Within r²SCAN+U+rVV10 shifted to the HSE06 gap, FeZrCl6 (C2/c) is found to have a direct optical absorption onset E_onset at 1 μm⁻¹ of 3.31 eV, a calculated offset of the absorption onset above the band gap of 0.04 eV, a direct optical absorption onset E_onset at 10 μm⁻¹ of 4.14 eV, a linear absorption coefficient (direct transitions, 589 nm) of 0.00 per μm and an ideal solar conversion efficiency of a 0.5 micron thick PV cell without phonon-assisted absorption of 1.7 %.
Within r²SCAN+rVV10 shifted to the HSE06 gap, C14H9BrOS (P21) is found to have a direct optical absorption onset E_onset at 1 μm⁻¹ of 4.18 eV, a calculated offset of the absorption onset above the band gap of 0.10 eV, a direct optical absorption onset E_onset at 10 μm⁻¹ of 4.37 eV, a linear absorption coefficient (direct transitions, 589 nm) of 0.00 per μm and an ideal solar conversion efficiency of a 0.5 micron thick PV cell without phonon-assisted absorption of 0.0 %.
Within r²SCAN shifted to the HSE06 gap, AlMgON (Pca2₁, No. 29) is found to have a direct optical absorption onset E_onset at 1 μm⁻¹ of 4.44 eV, a calculated offset of the absorption onset above the band gap of 0.11 eV, a direct optical absorption onset E_onset at 10 μm⁻¹ of 5.67 eV, a linear absorption coefficient (direct transitions, 589 nm) of 0.00 per μm and an ideal solar conversion efficiency of a 0.5 micron thick PV cell without phonon-assisted absorption of 0.0 %.
Bi2FeHfO6 (P21/c) was studied in r²SCAN+U shifted to the HSE06 gap, where its direct optical absorption onset E_onset at 1 μm⁻¹ equals 3.37 eV, its calculated offset of the absorption onset above the band gap equals 0.41 eV, its direct optical absorption onset E_onset at 10 μm⁻¹ equals 4.12 eV, its linear absorption coefficient (direct transitions, 589 nm) equals 0.00 per μm and its ideal solar conversion efficiency of a 0.5 micron thick PV cell without phonon-assisted absorption equals 2.6 %.
Within r²SCAN+rVV10 shifted to the HSE06 gap, C₁₃H₁₃F₃N₂O₄S (P1̄, No. 2) is found to have a direct optical absorption onset E_onset at 1 μm⁻¹ of 3.79 eV, a calculated offset of the absorption onset above the band gap of 0.07 eV, a direct optical absorption onset E_onset at 10 μm⁻¹ of 3.87 eV, a linear absorption coefficient (direct transitions, 589 nm) of 0.00 per μm and an ideal solar conversion efficiency of a 0.5 micron thick PV cell without phonon-assisted absorption of 0.3 %.
Within r²SCAN+rVV10 shifted to the HSE06 gap, ZnC₆H₂O₄N₂·2H₂O (P1̄, No. 2) is found to have a direct optical absorption onset E_onset at 1 μm⁻¹ of 4.06 eV, a calculated offset of the absorption onset above the band gap of 0.46 eV, a direct optical absorption onset E_onset at 10 μm⁻¹ of 4.86 eV, a linear absorption coefficient (direct transitions, 589 nm) of 0.00 per μm and an ideal solar conversion efficiency of a 0.5 micron thick PV cell without phonon-assisted absorption of 0.0 %.
CdB₂F₈ (C2/c, No. 15) was studied in r²SCAN shifted to the HSE06 gap, where its direct optical absorption onset E_onset at 1 μm⁻¹ equals 8.70 eV, its calculated offset of the absorption onset above the band gap equals 0.46 eV, its direct optical absorption onset E_onset at 10 μm⁻¹ equals 9.20 eV, its linear absorption coefficient (direct transitions, 589 nm) equals 0.00 per μm and its ideal solar conversion efficiency of a 0.5 micron thick PV cell without phonon-assisted absorption equals 0.0 %.
Na₂MnSiO₇C (P2₁/m, No. 11) was studied in r²SCAN+U shifted to the HSE06 gap, where its direct optical absorption onset E_onset at 1 μm⁻¹ equals 3.44 eV, its calculated offset of the absorption onset above the band gap equals 0.02 eV, its direct optical absorption onset E_onset at 10 μm⁻¹ equals 3.78 eV, its linear absorption coefficient (direct transitions, 589 nm) equals 0.00 per μm and its ideal solar conversion efficiency of a 0.5 micron thick PV cell without phonon-assisted absorption equals 1.3 %.
Within r²SCAN+U shifted to the HSE06 gap, Cu₃NiO₆H₆Br₂ (R3̄m, No. 166) is found to have a direct optical absorption onset E_onset at 1 μm⁻¹ of 3.43 eV, a calculated offset of the absorption onset above the band gap of 0.09 eV, a direct optical absorption onset E_onset at 10 μm⁻¹ of 3.76 eV, a linear absorption coefficient (direct transitions, 589 nm) of 0.00 per μm and an ideal solar conversion efficiency of a 0.5 micron thick PV cell without phonon-assisted absorption of 1.5 %.
Within r²SCAN+rVV10 shifted to the HSE06 gap, C₁₇H₁₁N₃ (P1̄, No. 2) is found to have a direct optical absorption onset E_onset at 1 μm⁻¹ of 3.04 eV, a calculated offset of the absorption onset above the band gap of 0.04 eV, a direct optical absorption onset E_onset at 10 μm⁻¹ of 3.98 eV, a linear absorption coefficient (direct transitions, 589 nm) of 0.00 per μm and an ideal solar conversion efficiency of a 0.5 micron thick PV cell without phonon-assisted absorption of 3.7 %.
PbNi₃P₄O₁₄ (P2₁/c, No. 14) was studied in r²SCAN+U shifted to the HSE06 gap, where its direct optical absorption onset E_onset at 1 μm⁻¹ equals 5.63 eV, its calculated offset of the absorption onset above the band gap equals 0.20 eV, its direct optical absorption onset E_onset at 10 μm⁻¹ equals 6.50 eV, its linear absorption coefficient (direct transitions, 589 nm) equals 0.00 per μm and its ideal solar conversion efficiency of a 0.5 micron thick PV cell without phonon-assisted absorption equals 0.0 %.
Within r²SCAN shifted to the HSE06 gap, PaK₃O₄ (P2/c, No. 13) is found to have a direct optical absorption onset E_onset at 1 μm⁻¹ of 5.59 eV, a calculated offset of the absorption onset above the band gap of 0.36 eV, a direct optical absorption onset E_onset at 10 μm⁻¹ of 5.88 eV, a linear absorption coefficient (direct transitions, 589 nm) of 0.00 per μm and an ideal solar conversion efficiency of a 0.5 micron thick PV cell without phonon-assisted absorption of 0.0 %.
C₄H₁₀N₄O₂ (P2₁/c, No. 14) was studied in r²SCAN+rVV10 shifted to the HSE06 gap, where its direct optical absorption onset E_onset at 1 μm⁻¹ equals 5.92 eV, its calculated offset of the absorption onset above the band gap equals 0.16 eV, its direct optical absorption onset E_onset at 10 μm⁻¹ equals 6.07 eV, its linear absorption coefficient (direct transitions, 589 nm) equals 0.00 per μm and its ideal solar conversion efficiency of a 0.5 micron thick PV cell without phonon-assisted absorption equals 0.0 %.
C₅H₂N₄ (Pca2₁, No. 29) was studied in r²SCAN+rVV10 shifted to the HSE06 gap, where its direct optical absorption onset E_onset at 1 μm⁻¹ equals 3.41 eV, its calculated offset of the absorption onset above the band gap equals 0.00 eV, its direct optical absorption onset E_onset at 10 μm⁻¹ equals 3.50 eV, its linear absorption coefficient (direct transitions, 589 nm) equals 0.00 per μm and its ideal solar conversion efficiency of a 0.5 micron thick PV cell without phonon-assisted absorption equals 1.6 %.
CsV3[BP2O8(OH)2]2·2H2O (C2/m) was studied in r²SCAN+U shifted to the HSE06 gap, where its direct optical absorption onset E_onset at 1 μm⁻¹ equals 2.97 eV, its calculated offset of the absorption onset above the band gap equals 0.02 eV, its direct optical absorption onset E_onset at 10 μm⁻¹ equals 5.53 eV, its linear absorption coefficient (direct transitions, 589 nm) equals 0.00 per μm and its ideal solar conversion efficiency of a 0.5 micron thick PV cell without phonon-assisted absorption equals 2.2 %.
Within r²SCAN+rVV10 shifted to the HSE06 gap, C₁₆H₃₈Br₂N₂O₂ (P1̄, No. 2) is found to have a direct optical absorption onset E_onset at 1 μm⁻¹ of 6.61 eV, a calculated offset of the absorption onset above the band gap of 0.16 eV, a direct optical absorption onset E_onset at 10 μm⁻¹ of 6.80 eV, a linear absorption coefficient (direct transitions, 589 nm) of 0.00 per μm and an ideal solar conversion efficiency of a 0.5 micron thick PV cell without phonon-assisted absorption of 0.0 %.
Rb3Sr2TaO6 (C2/m) was studied in r²SCAN shifted to the HSE06 gap, where its direct optical absorption onset E_onset at 1 μm⁻¹ equals 5.06 eV, its calculated offset of the absorption onset above the band gap equals 0.21 eV, its direct optical absorption onset E_onset at 10 μm⁻¹ equals 5.28 eV, its linear absorption coefficient (direct transitions, 589 nm) equals 0.00 per μm and its ideal solar conversion efficiency of a 0.5 micron thick PV cell without phonon-assisted absorption equals 0.0 %.
Cs2RbBi2Cl9 (P321) was studied in r²SCAN+rVV10 shifted to the HSE06 gap, where its direct optical absorption onset E_onset at 1 μm⁻¹ equals 3.96 eV, its calculated offset of the absorption onset above the band gap equals 0.03 eV, its direct optical absorption onset E_onset at 10 μm⁻¹ equals 4.24 eV, its linear absorption coefficient (direct transitions, 589 nm) equals 0.00 per μm and its ideal solar conversion efficiency of a 0.5 micron thick PV cell without phonon-assisted absorption equals 0.0 %.
RuMgK₂H₆ (P3̄m1, No. 164) was studied in r²SCAN shifted to the HSE06 gap, where its direct optical absorption onset E_onset at 1 μm⁻¹ equals 3.83 eV, its calculated offset of the absorption onset above the band gap equals 0.25 eV, its direct optical absorption onset E_onset at 10 μm⁻¹ equals 5.83 eV, its linear absorption coefficient (direct transitions, 589 nm) equals 0.00 per μm and its ideal solar conversion efficiency of a 0.5 micron thick PV cell without phonon-assisted absorption equals 0.2 %.
GaTbTeO₆ (P312, No. 149) was studied in r²SCAN shifted to the HSE06 gap (remark: 4f levels left out), where its direct optical absorption onset E_onset at 1 μm⁻¹ equals 5.49 eV, its calculated offset of the absorption onset above the band gap equals 0.30 eV, its direct optical absorption onset E_onset at 10 μm⁻¹ equals 6.03 eV, its linear absorption coefficient (direct transitions, 589 nm) equals 0.00 per μm and its ideal solar conversion efficiency of a 0.5 micron thick PV cell without phonon-assisted absorption equals 0.0 %.
VAlCsF₆ (Imma, No. 74) was studied in r²SCAN+U shifted to the HSE06 gap, where its direct optical absorption onset E_onset at 1 μm⁻¹ equals 4.85 eV, its calculated offset of the absorption onset above the band gap equals 1.36 eV, its direct optical absorption onset E_onset at 10 μm⁻¹ equals 10.02 eV, its linear absorption coefficient (direct transitions, 589 nm) equals 0.00 per μm and its ideal solar conversion efficiency of a 0.5 micron thick PV cell without phonon-assisted absorption equals 0.0 %.
Ba2CaCuSb2F14 (C2/c) was studied in r²SCAN shifted to the HSE06 gap, where its direct optical absorption onset E_onset at 1 μm⁻¹ equals 4.30 eV, its calculated offset of the absorption onset above the band gap equals 0.12 eV, its direct optical absorption onset E_onset at 10 μm⁻¹ equals 7.20 eV, its linear absorption coefficient (direct transitions, 589 nm) equals 0.00 per μm and its ideal solar conversion efficiency of a 0.5 micron thick PV cell without phonon-assisted absorption equals 0.0 %.
Within r²SCAN shifted to the HSE06 gap, RbAlSe₂O₇ (R3̄m, No. 166) is found to have a direct optical absorption onset E_onset at 1 μm⁻¹ of 5.93 eV, a calculated offset of the absorption onset above the band gap of 1.14 eV, a direct optical absorption onset E_onset at 10 μm⁻¹ of 7.12 eV, a linear absorption coefficient (direct transitions, 589 nm) of 0.00 per μm and an ideal solar conversion efficiency of a 0.5 micron thick PV cell without phonon-assisted absorption of 0.0 %.
Within r²SCAN shifted to the HSE06 gap, RhY₃O₆ (R3̄, No. 148) is found to have a direct optical absorption onset E_onset at 1 μm⁻¹ of 3.99 eV, a calculated offset of the absorption onset above the band gap of 0.12 eV, a direct optical absorption onset E_onset at 10 μm⁻¹ of 4.13 eV, a linear absorption coefficient (direct transitions, 589 nm) of 0.00 per μm and an ideal solar conversion efficiency of a 0.5 micron thick PV cell without phonon-assisted absorption of 0.0 %.